formula & space group & system & method & remark & result \\
\hline
(101)-oriented alpha-cristobalite SiO₂ with 4.9 Q3 Si-OH surface sites per nm² & - & those unreacted O-H bonds that were held in place (5 per cell) around the step Hf-O-H* + SiH3(NiPr2) → Hf-O-SiH3* + HNiPr2 (earlier: HfCl4 binds at O-H and loses Cl as HCl, then H2O replaces the grafted group's Cl with OH, releasing HCl (three times)), supercell cross-section 1.6 nm² & finite-field PBEsol & not checked against measurements; each bond is taken as a local mode & total infrared stretching intensity before the reaction step, polarised perpendicular to the surface 256 km/mol \\
hydroxyl-terminated wurtzite ZnO(0001) with bridging OH at a surface density of 5.6 nm⁻² & - & Ga atom (in Cl2Ga; bonded to 2 Cl, and to 2 O of the surface) of the adsorbed product of the step O-H* + GaCl3 → O-GaCl2* + HCl, adsorbate coverage of 0.92 per nm² & r2SCAN on r2SCAN+rVV10 geometries & the slab has an unscreened polarization field; the product may have lower forms & Ga Bader charge (ground state) 1.74 e; Bader charge on Ga in the core-hole state, including the charge of the hole 2.06 e; increase in the adsorbate's Bader electron population with the core hole (an overestimate of the charge transfer) 0.38 \\
interstitial Al inside the layer in free-standing monolayer 2H-MoSe2 & - & - & rev-vdW-DF2 & the same atoms are lower as another defect; not checked against measurements & binding energy of the free neutral atom to the sheet (positive if bound) -0.43 eV \\
amorphous In-Ga-Zn-O (In:Ga:Zn = 2:1:3) & - & Ga atom (bonded to 4 O; 2.90 Å from the defect) at an O vacancy holding two H (charge 0; as two H on metals; the missing O was bonded to 2 In and 2 Zn; nearest metals In at 2.2 Å, In at 2.2 Å, Zn at 2.4 Å, Zn at 3.1 Å and Zn at 3.1 Å) & LAK on r2SCAN geometries & such values missed their lab check; a learned potential made the glass & ⁷¹Ga C_Q 19.2 MHz \\
hafnon (HfSiO₄) & - & v_{Hf}-Hᵢ pair, net charge -1 e & DFT-r2SCAN & - & q_Bader(O) averaged over 2 atoms 3.5 Å from the defect center -1.48 e; Bader charge of one Si atom 3.6 Å from the defect center 3.18 e; Bader charge of one O atom 3.7 Å from the defect center -1.48 e; Bader charge of one Hf atom 3.8 Å from the defect center 2.71 e \\
O_i defect in amorphous In-Ga-Zn oxide, cation ratio In:Ga:Zn = 1:4:1 & - & site hosting a peroxo group at defect charge 0, one O having Ga and In neighbors at 1.94 and 2.22 Å respectively, its partner two Ga at 1.93 and 2.27 Å & HSE06 (relaxed in HSE06) & a learned potential made the glass; not checked against measurements, and a related check on crystals missed; one site in one model; a lower form of another sort isn't counted & effective correlation energy U_eff -0.58 eV \\
gaseous dmae & - & name: 2-dimethylaminoethoxyl radical & binary-encounter-Bethe (BEB) theory on G0W0 levels//ωB97X-D3(BJ) & not checked against measurements & k_ion (Maxwellian electrons, kBT = 2 eV) 3.7e-16 m³/s; k_ion (Maxwellian electrons, kBT = 3 eV) 2.9e-15 m³/s; k_ion (Maxwellian electrons, kBT = 5 eV) 1.9e-14 m³/s; k_ion (Maxwellian electrons, kBT = 10 eV) 1e-13 m³/s \\
amorphous gallium-zinc oxide (1:2 Ga:Zn) & - & Zn atom (bonded to 4 O; to 5 O without the defect; 3.69 Å from the defect) at an O vacancy with one H 2.1 Å away (charge +1; as H on metal; the missing O was bonded to 3 Ga; the metals nearest to the vacant site are Ga at 1.9 Å, Ga at 2.2 Å, Ga at 2.4 Å, Zn at 2.6 Å and Zn at 2.7 Å) & LAK on r2SCAN geometries & such values missed their lab check; a learned potential made the glass & ⁶⁷Zn C_Q 16.9 MHz \\
a single Na adatom on monolayer 1T-HfS2 & - & - & transition-state theory on rev-vdW-DF2 with r2SCAN+rVV10's prefactor & the same calculation in r2SCAN+rVV10 missed its lab check on barriers; only a scale, as the barrier is under 3 kT & Γ_hop per path in the easiest direction at 250 °C 1.9e+11 s⁻¹; Γ_hop per path in the easiest direction at 400 °C 3.5e+11 s⁻¹ \\
a-Sc₂O₃ & - & one H2 molecule, at one cell's bottleneck, in a ring of 4 Sc and 4 O atoms, centred 1.4 Å from the nearest atom of the undisturbed glass, closest contact H to O 1.59 Å & r2SCAN+rVV10 & not checked against measurements; a learned potential made the glass; bonds of the glass change; for the intact gas, which may also react with the glass; a lower path may be missing & ETS − E_gas for permeation (TS: highest point of the easiest path through the glass, gas: free-gas reference state) 2.02 eV; activation energy for diffusion, from the most stable site to the top of the easiest path through the glass 1.89 eV; zero-point energy correction to the permeation barrier 0.20 eV \\
product-side complex on the gas-phase ligand-exchange pathway from TaHF₄ + SiH₄ to TaH₂F₃ + SiH₃F & - & S = 0 & ωB97X-D3(BJ) & - & Si–F separation for the bond created by the reaction 1.65 angstrom; Mayer bond order (MBO) of the Si–F bond created during the reaction 0.88 \\
monoclinic ZrO₂ & P2₁/c, no. 14 & Nb_{Zr}-v_{O} pair, charge 0, spin 1/2, on the O site with 4 Zr at a mean 2.21 Å, about C1 symmetry, nucleus: Zr with 6 O at 2.04 to 2.25 Å, 3.46 Å from the atom with the most spin & r2SCAN on HSE06 geometries & hardly checked against measurements for such a metal; the isotropic part is numerically unsure by about 3 MHz; the isotropic part lacks core polarization; in a test radical the isotropic part was over 25% off the all-electron value & ⁹¹Zr Fermi contact term A_iso 5.65 MHz \\